binary-encounter-Bethe (BEB) theory on G0W0 levels//ωB97X-D3(BJ) run on gaseous CH2(SiCl3)2, name: bis(trichlorosilyl)methane (remark: this method missed its lab check) finished: maximum total ionisation cross section by electron impact = 27.7 Å²
binary-encounter-Bethe (BEB) theory on Hartree-Fock orbitals with an ωB97M-V threshold run on gaseous GaMe, name: methylgallium (remark: this method missed its lab check) finished: maximum total ionisation cross section by electron impact = 6.77 Å²
binary-encounter-Bethe (BEB) theory on G0W0 levels//ωB97X-D3(BJ) run on gaseous Cr(CO)4(NH3), name: amminetetracarbonylchromium (remark: not checked against measurements) finished: maximum total ionisation cross section by electron impact = 20.7 Å², electron ionization (EI) cross-section peak energy = 90 eV
binary-encounter-Bethe (BEB) theory on G0W0 levels//ωB97X-D3(BJ) run on gaseous SiMe2(NEtMe), name: (ethylmethylamido)dimethylsilicon (remark: this method missed its lab check) finished: maximum total ionisation cross section by electron impact = 21.8 Å²
binary-encounter-Bethe (BEB) theory on G0W0 levels//ωB97X-D3(BJ) run on gaseous GeHMe, name: hydrido(methyl)germanium (remark: this method missed its lab check) finished: maximum total ionisation cross section by electron impact = 7.93 Å²
binary-encounter-Bethe (BEB) theory on G0W0 levels//ωB97X-D3(BJ) run on gaseous Sb(NEtMe)2(OH), name: bis(ethylmethylamido)(hydroxo)antimony (remark: this method missed its lab check) finished: maximum total ionisation cross section by electron impact = 29.6 Å²
binary-encounter-Bethe (BEB) theory on Hartree-Fock orbitals with an ωB97M-V threshold run on gaseous SbOCl, name: chlorooxoantimony (remark: this method missed its lab check) finished: maximum total ionisation cross section by electron impact = 8.46 Å²
binary-encounter-Bethe (BEB) theory on G0W0 levels//ωB97X-D3(BJ) run on gaseous RhF4, name: rhodium tetrafluoride (remark: not checked against measurements) finished: maximum total ionisation cross section by electron impact = 9.35 Å², electron ionization (EI) cross-section peak energy = 114 eV
binary-encounter-Bethe (BEB) theory on G0W0 levels//ωB97X-D3(BJ) run on gaseous CuBr2, name: copper dibromide (remark: not checked against measurements) finished: maximum total ionisation cross section by electron impact = 11.1 Å², electron ionization (EI) cross-section peak energy = 72 eV
binary-encounter-Bethe (BEB) theory on Hartree-Fock orbitals with an ωB97M-V threshold run on gaseous Bi(NMe2), name: (dimethylamido)bismuth (remark: this method missed its lab check; its ionization threshold is unsure; a ground state's spin is unsure) finished: maximum total ionisation cross section by electron impact = 12.8 Å²
binary-encounter-Bethe (BEB) theory on G0W0 levels//ωB97X-D3(BJ) run on gaseous SeO3, name: selenium trioxide (remark: this method missed its lab check) finished: maximum total ionisation cross section by electron impact = 7.33 Å²
binary-encounter-Bethe (BEB) theory on G0W0 levels//ωB97X-D3(BJ) run on gaseous In(NMe2), name: (dimethylamido)indium (remark: this method missed its lab check) finished: maximum total ionisation cross section by electron impact = 13.8 Å²
binary-encounter-Bethe (BEB) theory on G0W0 levels//ωB97X-D3(BJ) run on gaseous WH2F3, name: trifluorodihydridotungsten (remark: not checked against measurements) finished: maximum total ionisation cross section by electron impact = 9.00 Å², electron ionization (EI) cross-section peak energy = 100 eV
binary-encounter-Bethe (BEB) theory on G0W0 levels//ωB97X-D3(BJ) run on gaseous SiCl3(NMe2), name: trichloro(dimethylamino)silane (remark: this method missed its lab check) finished: maximum total ionisation cross section by electron impact = 20.9 Å²
binary-encounter-Bethe (BEB) theory on Hartree-Fock orbitals with an ωB97M-V threshold run on gaseous SnF4(C2H4), name: (ethylene)tetrafluorotin (remark: this method missed its lab check) finished: maximum total ionisation cross section by electron impact = 10.7 Å²
binary-encounter-Bethe (BEB) theory on G0W0 levels//ωB97X-D3(BJ) run on gaseous Fe(CO)3(py), name: tricarbonyl(pyridine)iron (remark: not checked against measurements) finished: maximum total ionisation cross section by electron impact = 27.0 Å², electron ionization (EI) cross-section peak energy = 86 eV
binary-encounter-Bethe (BEB) theory on G0W0 levels//ωB97X-D3(BJ) run on gaseous VO, name: vanadium monoxide (remark: not checked against measurements) finished: maximum total ionisation cross section by electron impact = 6.26 Å², electron ionization (EI) cross-section peak energy = 80 eV
binary-encounter-Bethe (BEB) theory on G0W0 levels//ωB97X-D3(BJ) run on gaseous Ti(NH2), name: amidotitanium (remark: not checked against measurements) finished: maximum total ionisation cross section by electron impact = 8.58 Å², electron ionization (EI) cross-section peak energy = 64 eV
binary-encounter-Bethe (BEB) theory on G0W0 levels//ωB97X-D3(BJ) run on gaseous BMe2, name: dimethylboron (remark: this method missed its lab check) finished: maximum total ionisation cross section by electron impact = 8.75 Å²
binary-encounter-Bethe (BEB) theory on Hartree-Fock orbitals with an ωB97M-V threshold run on gaseous Si(GeH3)Cl3, name: trichloro(germyl)silane (remark: this method missed its lab check) finished: maximum total ionisation cross section by electron impact = 15.8 Å²
binary-encounter-Bethe (BEB) theory on Hartree-Fock orbitals with an ωB97M-V threshold run on gaseous GeF4(NH3), name: amminetetrafluorogermanium (remark: this method missed its lab check) finished: maximum total ionisation cross section by electron impact = 8.66 Å²
binary-encounter-Bethe (BEB) theory on G0W0 levels//ωB97X-D3(BJ) run on gaseous CH2NHMe, name: methylaminomethyl radical (remark: this method missed its lab check) finished: maximum total ionisation cross section by electron impact = 8.73 Å²
binary-encounter-Bethe (BEB) theory on Hartree-Fock orbitals with an ωB97M-V threshold run on gaseous SeH(NMe2), name: (dimethylamido)hydridoselenium (remark: this method missed its lab check) finished: maximum total ionisation cross section by electron impact = 12.3 Å²
binary-encounter-Bethe (BEB) theory on G0W0 levels//ωB97X-D3(BJ) run on gaseous Mo(NtBu)F, name: (tert-butylimido)fluoromolybdenum (remark: not checked against measurements) finished: maximum total ionisation cross section by electron impact = 20.2 Å², electron ionization (EI) cross-section peak energy = 77 eV